DFT results

* reaction Rh(CH2CHCHCH2)(Cp)* → Rh(cyclo[CCHCHCHCH])(CH2CHCHCH2)* + H* on Rh(211) precovered with 11.2 H per nm², 1.78 nm² cell: harmonic transition-state theory on optB88-vdW//rev-vdW-DF2 (remark: the same calculation in rev-vdW-DF2 missed its lab check on clean surfaces' barriers; may be too fast, as any rise to the separated fragments isn't counted) log10(kf/s⁻¹) at 200 °C 7.9, log10(kf/s⁻¹) at 300 °C 8.8, log10(kf/s⁻¹) at 400 °C 9.4, log10 of the reactive sticking probability at 300 °C, assuming no blocking by the layer 0.0
* reaction IrCp(CO)2* → IrCp(CO)* + CO* on Ir(211) precovered with 7.7 O per nm², 1.82 nm² cell: harmonic transition-state theory on rev-vdW-DF2 (remark: this method missed its lab check on clean surfaces' barriers; an adsorbed state may be short-lived; may be too fast, as any rise to the separated fragments isn't counted) log10(kf/s⁻¹) at 200 °C 11.8, log10(kf/s⁻¹) at 300 °C 11.8, log10(kf/s⁻¹) at 400 °C 11.8
* reaction MoO2(acac)2* → MoO2(CH3C(O)CC(CH3)O)(acac)* + H* on Mo(110) precovered with 9.1 NH per nm², 1.75 nm² cell, acac: acetylacetonate: harmonic transition-state theory on RPBE//rev-vdW-DF2 (remark: the layer rearranges into a higher form than its reference, and a lower one may exist; the layer has a lower arrangement that the search missed; may be too fast, as any rise to the separated fragments isn't counted) log10(kf/s⁻¹) at 200 °C 4.9, log10(kf/s⁻¹) at 300 °C 6.3, log10(kf/s⁻¹) at 400 °C 7.3
* the reaction Ru(acac)2(CO)2* → Ru(CH3C(O)CHC(CH2)O)(acac)(CO)2* + H* on Ru(0001) precovered with 7.5 O per nm², 1.59 nm² cell, acac: acetylacetonate: harmonic transition-state theory on RPBE//rev-vdW-DF2 (remark: may be too fast, as any rise to the separated fragments isn't counted; the reactant is unbound in this method, so this means little) log10(kf/s⁻¹) at 200 °C 11.5, log10(kf/s⁻¹) at 300 °C 11.7, log10(kf/s⁻¹) at 400 °C 11.9